Calculated properties

Ca2MgCu3As4 (P-4m2) was studied in DFT-r2SCAN, where its permittivity at 633 nm (ε1) equals 10 and its permittivity at 633 nm (ε2) equals 6.2.

cubic Ni$_3$B$_7$O$_{13}$Cl (F-43c) was studied in r²SCAN+U, where its mean Bader basin volume (Ni) equals 10.6 Å³, its mean Bader basin volume (B) equals 1.1 Å³, its mean Bader basin volume (O) equals 11.3 Å³ and its mean Bader basin volume (Cl) equals 28.4 Å³.

monoclinic Ir$_7$Rh$_3$ (C2/m) was studied in DFT-r2SCAN, where its mean Bader charge (Rh) equals 0.13 e and its mean Bader charge (Ir) equals -0.06 e.

NaLiS (P4/nmm) was studied in DFT-r2SCAN, where its electron density of states mass equals 0.34 m_e, its effective density of conduction states at 300 K equals 5e+18 per cm³, its distance to the next conduction band equals 0.48 eV, its hole mass equals 1.2 m_e, its hole density of states mass equals 4.4 m_e and its effective density of valence states at 300 K equals 2.3e+20 per cm³.

Within r²SCAN+U, monoclinic Ni$_2$O$_5$S (C2/m) is found to have an elastic constant (C44) of 28.2 GPa, an elastic constant (C55) of 34.4 GPa, an elastic constant (C66) of 38.2 GPa, an elastic constant (C15) of 14.6 GPa, an elastic constant (C25) of 35.2 GPa and an elastic constant (C35) of 41.0 GPa.

Cs4KH3F2 (Immm) was studied in r²SCAN+rVV10, where its energy of formation equals -1.3 eV/atom.

Within r²SCAN+rVV10, monoclinic NaH$_2$ICl$_8$ (C2/m) is found to have a calculated band gap of 2.6 eV.

rhombohedral BaSb$_2$B$_2$O$_7$ (R32) was studied in r²SCAN with spin–orbit coupling, where its valence spin splitting equals 0.00 meV and its conduction spin splitting equals 4 meV.

Within DFT-r2SCAN, hexagonal Re$_2$Yb (P6$_3$/mmc) is found to have a plasma frequency of 3.72 eV, a rms Fermi velocity of 2.95 ×10⁵ m/s, a resistivity times mean free path of 12.2 ×10⁻¹⁶ Ω m², a lowest plasma frequency of 3.65 eV, a highest plasma frequency of 3.86 eV and a resistivity times mean free path along best axis of 9.73 ×10⁻¹⁶ Ω m².

trigonal SnCoTeO$_6$ (P-31c) was studied in r²SCAN+U, where its largest spin moment within a sphere equals 2.68 μB, its mean spin splitting in the top 1 eV of filled states equals 0.013 eV, its mean spin splitting in the bottom 1 eV of empty states equals 0.003 eV and its best other order less best altermagnet equals 1.6 meV per magnetic atom.

Within DFT-r2SCAN, CaRh5As2 (Immm) is found to have an energy of formation of -0.6 eV/atom.

rhombohedral VLa$_2$CaO$_6$ (R-3) was studied in r²SCAN+U shifted to the HSE06 gap, where its refractive index at long wavelengths equals 2.12, its electronic permittivity equals 4.49, its refractive index at 589 nm equals 2.19, its birefringence at long wavelengths equals 0.033, its birefringence at 589 nm equals 0.020 and its Abbe number equals 16.

Within DFT-r2SCAN, orthorhombic FeMn$_3$P$_2$ (Pmc2$_1$) is found to have a plasma frequency of 1.83 eV, a rms Fermi velocity of 1.99 ×10⁵ m/s, a resistivity times mean free path of 31.7 ×10⁻¹⁶ Ω m², a lowest plasma frequency of 1.55 eV, a highest plasma frequency of 2.17 eV and a resistivity times mean free path along best axis of 25.2 ×10⁻¹⁶ Ω m².

Within DFT-r2SCAN, tetragonal CaZrAs$_2$O$_8$ (I-4m2) is found to have a bulk over shear modulus of 2.23, a longitudinal sound speed of 7.18 km/s, a transverse sound speed of 3.80 km/s, a mean sound speed of 4.25 km/s, a Debye temperature of 547 K and a minimum lattice thermal conductivity of 1.5 W/(m K).

monoclinic SnIn$_2$Ca$_8$ (C2/m) was studied in DFT-r2SCAN, where its mean Bader basin volume (Ca) equals 19.5 Å³, its mean Bader basin volume (In) equals 70.0 Å³ and its mean Bader basin volume (Sn) equals 70.5 Å³.

Sr2MgNiIn6 (P-3m1) was studied in DFT-r2SCAN, where its wavelength (dip in reflectance) equals 620 nm and its reflectance (dip in reflectance) equals 55 %.